Calculated properties

## GaIn3Zn4Zr8 [Immm]
GGA-PBEsol results
density: 7.611 g/cm³
mean distance to the nearest neighbour: 2.935 Å
lattice constant a: 6.071 Å
lattice constant b: 8.203 Å
lattice constant c: 12.32 Å
mean distance from In to its 12 nearest neighbours: 3.019 Å

## LaNa2SbS4 [P2/m]
r²SCAN results
density: 3.728 g/cm³
mean distance to the nearest neighbour: 2.838 Å
lattice constant a: 7.052 Å
lattice constant b: 4.099 Å
lattice constant c: 7.111 Å
β of the conventional cell: 109.6 °

## cobalt sulfarsenide (CoAsS) [P213]
HSE results
density: 6.498 g/cm³
mean distance to the nearest neighbour: 2.269 Å
lattice constant a: 5.535 Å
mean distance from Co to its 6 nearest neighbours: 2.308 Å
measured: density 6330 kg/m³ (cobaltite), a = 5.6 Å (cobaltite, NiSbS type, 298 K, X-ray diffraction)

## Bi2Ba4S [I4/mmm]
HSE results
density: 5.295 g/cm³
mean distance to the nearest neighbour: 3.183 Å
lattice constant a: 5.830 Å
lattice constant c: 18.44 Å
mean distance from Ba to its 2 nearest neighbours: 3.149 Å